Calculated properties

InGaSTe in No. 31, +1.5% uniaxial strain along [100]
functional: DFT (PBEsol)
hole effective mass (harmonic mean over directions): 0.378 m_0
strain energy Es: 0.995 meV atom⁻¹
longitudinal stress in uniaxial tension (+) or compression (−): 0.869 GPa

MnCoPdNi in No. 25, +2.25% biaxial strain in the (100) plane
functional: DFT (PBE)
net magnetic moment μ: 1.6 μ_B/atom